Computed values

At the PBEsol ΔSCF on r²SCAN+rVV10 geometries level, an Al atom (in C4H10AlO; bonded to O and C, and to 2 N of the surface) of reacted AlMe2(OiPr) (split into C4H10AlO (on Al and N) and CH3 (on Al)) on bare AlN (10-10) substrate (coverage 0.59 per nm²) (remark: its lab check passed, but had no case like this; its calibration, in a metal, may not carry over; other products may be lower) shows an Al 2p3/2 BE (vs. E_vac of the adsorbate-free surface, one-point calibration to experiment) of 78.83 eV.